Q: What does r2SCAN+D3(BJ) give for C28H18N2O2 in P21/c (at 4.5 GPa)?
A: The longest H–neighbour distance in the first coordination sphere is 1.081 angstrom and the volume change is -15.74 %.

Q: What does HSE06+D3 give for C₈H₁₀N₁₄O₄ in P1̄ (+1% (001) biaxial strain)?
A: The longest H–neighbour distance in the first coordination sphere is 1.084 angstrom.

Task: estimate the HSE06+D3 result for C₆H₈N₁₀O₁₀ in P1̄ (-0.5% (001) biaxial strain).
Answer: longest H–neighbour distance in the first coordination sphere 1.028 angstrom and out-of-plane strain normal to (001) 0.334 %

Q: What does HSE06+D3 give for C24H18N6 in P-1 (-1.2% biaxial strain in the (010) plane)?
A: The longest H–neighbour distance in the first coordination sphere is 1.090 angstrom.